First-principles data

Crystal & Space group & Theory & Formation energy [eV per atom] & observed \\
\hline
ordered Ba$_{0.5}$Sr$_{0.5}$Pb$_3$ & R3m, rhombohedral & r2SCAN & -0.47 & - \\
β-molybdenum digermanide & - & r2SCAN & -0.10 & - \\
intermetallic SrSc$_4$Pt$_5$ & R-3m, rhombohedral & r2SCAN+rVV10 & -1.19 & - \\
ordered AlSb$_{0.5}$As$_{0.5}$ & I-42d, tetragonal & r2SCAN+rVV10 & -0.40 & - \\
titanium nitride (Ti$_6$N$_5$) & C2/m, monoclinic & r2SCAN & -1.85 & - \\
HfCuSi2 & P4/nmm & r2SCAN & -0.47 & - \\
AlSiP & P3m1, trigonal & r2SCAN & -0.44 & - \\
lanthanum gallium oxide (La$_3$GaO$_6$) & Cmc2$_1$, orthorhombic & r2SCAN & -3.34 & - \\
In5P3S3 & Pmm2 & r2SCAN+rVV10 & -0.50 & - \\
intermetallic Hf$_5$GaSn$_3$ & P6$_3$/mcm, hexagonal & r2SCAN & -0.53 & - \\
Nb2CP & P63/mmc & PBEsol & -0.89 & - \\
NbFe4Au & F-43m & r2SCAN+rVV10 & -0.03 & - \\
Ga$_2$SrSi$_2$O$_8$ & Pnma, orthorhombic & r2SCAN & -2.76 & - \\
TlSe-type thallium indium selenide & - & r2SCAN & -0.68 & - \\
barium strontium titanium oxide (BaSr$_7$Ti$_8$O$_{24}$) & Pm-3m, cubic & r2SCAN & -3.44 & - \\
Nb10Sn3Ge3 & Fmm2 & r2SCAN & -0.37 & - \\
Zr3GaN & Cmcm & r2SCAN & -1.19 & - \\
niobium nickel silicide (Nb$_2$Ni$_2$Si$_3$) & Cmcm, orthorhombic & r2SCAN & -0.53 & - \\
niobium hemicarbide (Nb$_2$C) & P4$_2$/mnm, tetragonal & r2SCAN & -0.51 & Nb2C (α, orthorhombic): formation enthalpy = -191.5 kJ/mol, or -0.6616 eV/atom \\
intermetallic CaFeAl$_4$ & Pmma, orthorhombic & r2SCAN & -0.26 & - \\
GaInCuAgTe$_4$ & I-4, tetragonal & r2SCAN & -0.35 & - \\
zinc indium tin oxide (ZnIn$_2$SnO$_6$) & R3, rhombohedral & r2SCAN & -1.77 & - \\
intermetallic CaPt$_4$Ga$_2$ & I4/mmm, tetragonal & r2SCAN & -0.67 & - \\
praseodymium nickel telluride (Pr$_3$NiTe) & Cmcm, orthorhombic & r2SCAN & -0.65 & - \\